Within DD-RSH-CAM, YCuOSe (P4/nmm, No. 129) is found to have a calculated width of the largest electronic gap close to E_F of 3.044 eV and a calculated energy gap between occupied and unoccupied states of 3.044 eV. In experiments on it, the optical gap is 2.58 eV (polycrystal, bulk sample).
Within B1WC, Sb substituting for Te in Rb2TeCl2Br4 (I4/m) (1 in 4) is found to have a calculated width of the largest electronic gap close to E_F of 1.337 eV, a total magnetization of the cell of 1 Bohr magnetons and a highest spin magnetic moment among all atomic sites of 0.215 Bohr magnetons.
MgAl2Se4 (P-42m, No. 111) was studied in r²SCAN+SOC, where its calculated width of the largest electronic gap close to E_F equals 2.635 eV and its calculated energy gap between occupied and unoccupied states equals 2.635 eV.
Within r²SCAN, Ga substituting for Cd (GaCd) (site 1 of 2) in Mg2Cd2ZnS5 (Cm, No. 8) (25% Ga substitution) is found to have a calculated width of the largest electronic gap close to E_F of 2.229 eV and a calculated energy gap between occupied and unoccupied states of 0.000 eV.
Within GW (G₀W₀@r²SCAN), neutral In on the Al site (InAl) in In3AlSb4 (Pm, No. 6) (32-atom simulation cell) is found to have a calculated width of the largest electronic gap close to E_F of 0.594 eV and a calculated energy gap between occupied and unoccupied states of 0.594 eV.
Cl substituting for S (ClS) in a sheet of zirconium disulphide (ZrS2) (on 1 of 24 sublattice sites) was studied in GFN1-xTB (tight binding), where its calculated width of the largest electronic gap close to E_F equals 1.148 eV and its calculated energy gap between occupied and unoccupied states equals 0.000 eV.
A neutral Bi vacancy (Vac_Bi) in PbBiVO5 (P-1, No. 2) (32-atom simulation cell) was studied in r²SCAN+rVV10, where its calculated width of the largest electronic gap close to E_F equals 1.060 eV and its calculated energy gap between occupied and unoccupied states equals 0.424 eV.
Within r²SCAN+D3(BJ), niobium(V) iodide (NbI5) (P21/c, No. 14) is found to have a calculated width of the largest electronic gap close to E_F of 0.941 eV and a calculated energy gap between occupied and unoccupied states of 0.941 eV. Measurements on NbI5 (phase not stated) find a band gap of 1.0 eV.